DFT results

crystal & space group & case & method & remark & result \\
\hline
zinc blende ZnTe & - & La interstitial migration, triply positive & HSE06 & The r2SCAN search in the smaller supercell gave a path whose top lies 0.3 eV above this path's highest saddle in that same cell; this method missed its lab check & migration barrier (in all three dimensions) 0.64 eV \\
cubic Y$_2$O$_3$ & - & $\mathrm{N_{O}}$-$\mathrm{N_{O}}$ pair & HSE06 & - & transition level above valence band (+3/+2) 1.65 eV; transition level below conduction band (+3/+2) 4.01 eV; transition level above valence band (+2/+1) 3.04 eV; transition level below conduction band (+2/+1) 2.62 eV; transition level above valence band (+1/-2) 3.24 eV; transition level below conduction band (+1/-2) 2.42 eV \\
HfGeS & P4/nmm & (100) face, top layer a half-occupied layer of HfGeS, then HfGeS & r2SCAN & - & work function 4.52 eV \\
Cu2ZrIn & Fm-3m & (100) surface, ending in ZrIn over 2 Cu & r2SCAN & - & work function 3.96 eV \\